Simulation summary

Within PW91, ordered Ge0.5Si0.5O2 (110) [C2221, #20] (slab thickness = 5.0 Å) (remark: doubtful: it includes the strain energy of another functional's geometry) is found to have a surface energy σ of 0.61 J/m^2.

Pb2SnLa [P4/mmm, #123] was studied in rev-vdW-DF2, where its polycrystalline transverse sound velocity equals 1.468 km/s and its Debye temperature from elastic constants equals 156.4 K.

Within PBEsol, AlInCdO4 (11-20) [R3m, #160] (slab thickness = 8.4 Å) is found to have an EA of 4.80 eV.

Within LDA, a sheet of ordered Hf0.5Ti0.5Se2 [C2/m, #12] (1 ML) is found to have a work function φ of 5.52 eV.

Within PBE, the B_{C} defect in magnesite (MgCO3) [R-3c, #167] (12.5% B doping) is found to have a length of lattice vector a of 4.689 Å, a unit-cell parameter c of 15.25 Å, a mean dopant–neighbour distance over the 3 closest atoms of 1.370 Å and a volume change per atom of 0.626 %.

Al2GaIn2N5 [Imm2, #44] was studied in AM05 (remark: doubtful: it includes the strain energy of another functional's geometry), where its formation energy equals -0.58 eV/atom.

Within PET-OMat-S (machine-learned potential), Al8GaInP10 [Pm, #6] is found to have a G_Hill of 45.48 GPa, a Young's modulus (Voigt–Reuss–Hill average) of 114.5 GPa, a highest Gamma-point phonon wavenumber of the calculated cell of 462.4 cm-1, an excess enthalpy over a mechanical mixture of R3m GaAl4P5 and R3m InAl4P5 of -1.040 meV atom⁻¹, a Hill-averaged Poisson ratio of 0.258 and an empirical Vickers hardness estimate of 6.868 GPa.

Within PBE, the As_{Te} defect in B1 SrTe (on 1 of 16 sublattice sites) is found to have a length of lattice vector a of 6.694 Å, a mean dopant–neighbour distance over the 6 closest atoms of 3.230 Å and a volume change per atom of -1.043 %.

Within PBE+D3, wurtzite SnC [P63mc] (remark: doubtful: it includes the strain energy of another functional's geometry) is found to have a formation energy of 0.75 eV/atom.

Within optB86b-vdW, HfGeSi4N8 [Pm, #6] is found to have a hole effective mass m_h* harmonically averaged over directions of 1.293 m_e.

A sheet of As2Te3 [C2/m, #12] (1 ML) was studied in PBE+D3(BJ), where its cleaving energy equals 0.56 J/m^2.

SnCuAg2 (100) [Pmn21, #31] (slab thickness = 6.9 Å) was studied in PBE (remark: doubtful: it includes the strain energy of another functional's geometry), where its surface energy σ equals 0.72 J/m^2.

Within PBE, WMoBa2O8 [I-4, #82] is found to have an atomic volume of 17.5 Å³ per atom.

The neutral v_{Ti} defect in TiHf2C3 [P-3m1, #164] (pure-element reservoirs, 24-atom supercell) was studied in r2SCAN, where its energy of formation equals 9.55 eV.

Ca substituting for Sc in ScAl3O6 [R3] (1 in 4) was studied in r2SCAN, where its length of lattice vector a equals 4.935 Å, its unit-cell parameter c equals 13.24 Å, its mean dopant–neighbour distance over the 6 closest atoms equals 2.280 Å and its volume change per atom equals 1.026 %.

NiIrSi2 [Pmn21, #31] was studied in PET-OMat-S (machine-learned potential) (remark: without LO-TO splitting), where its highest-frequency Γ mode without LO–TO splitting equals 456 cm-1.